Computed values

According to r2SCAN+U, KCu4(PO4)3 (P-1) has a field gradient Vzz (K) of -1.73 ×10²¹ V/m², a field gradient's asymmetry (K) of 0.75, a quadrupole coupling size (K) of 2.52 MHz and a highest NQR line (K) of 1.37 MHz.

According to r2SCAN, La3Ru (Cmcm) has a field gradient Vzz (Ru) of -10.1 ×10²¹ V/m², a field gradient's asymmetry (Ru) of 0.14, a quadrupole coupling size (Ru) of 112 MHz and a highest NQR line (Ru) of 33.5 MHz.

At the r2SCAN level, tetragonal SrTiO3 (I4/mcm) shows a field gradient Vzz (Sr) of -0.84 ×10²¹ V/m², a field gradient's asymmetry (Sr) of 0.00, a quadrupole coupling size (Sr) of 6.17 MHz, a highest NQR line (Sr) of 1.03 MHz, a field gradient Vzz (Ti) of 0.103 ×10²¹ V/m² and a field gradient's asymmetry (Ti) of 0.00.

According to r2SCAN, YHfPd4Al2 (P-6m2) has a field gradient Vzz (Al) of 3.56 ×10²¹ V/m², a field gradient's asymmetry (Al) of 0.00, a quadrupole coupling size (Al) of 12.6 MHz and a highest NQR line (Al) of 3.78 MHz.

At the r2SCAN level, Sr2Ga2Sn3 (C2/m) shows a field gradient Vzz (Sr) of 2.55 ×10²¹ V/m², a field gradient's asymmetry (Sr) of 0.71, a quadrupole coupling size (Sr) of 18.8 MHz, a highest NQR line (Sr) of 3.00 MHz, a field gradient Vzz (Ga) of 4.51 ×10²¹ V/m² and a field gradient's asymmetry (Ga) of 0.06.

At the r2SCAN level, Fe2PtGa (P4/mmm) shows a field gradient Vzz (Fe) of 5.48 ×10²¹ V/m², a field gradient's asymmetry (Fe) of 0.93, a field gradient Vzz (Ga) of 0.95 ×10²¹ V/m², a field gradient's asymmetry (Ga) of 0.00, a quadrupole coupling size (Ga) of 3.93 MHz and a highest NQR line (Ga) of 1.97 MHz.

At the r2SCAN+rVV10 level, IrBr2Cl (C2/m) shows a field gradient Vzz (Br) of -47.7 ×10²¹ V/m², a field gradient's asymmetry (Br) of 0.33, a quadrupole coupling size (Br) of 356 MHz, a highest NQR line (Br) of 181 MHz, a field gradient Vzz (Cl) of -21.0 ×10²¹ V/m² and a field gradient's asymmetry (Cl) of 0.43.

According to r2SCAN, Sc4BSeS2 (I-4m2) has a field gradient Vzz (B) of -0.57 ×10²¹ V/m², a field gradient's asymmetry (B) of 0.00, a quadrupole coupling size (B) of 0.561 MHz, a highest NQR line (B) of 0.281 MHz, a field gradient Vzz (Se) of 0.15 ×10²¹ V/m² and a field gradient's asymmetry (Se) of 0.00.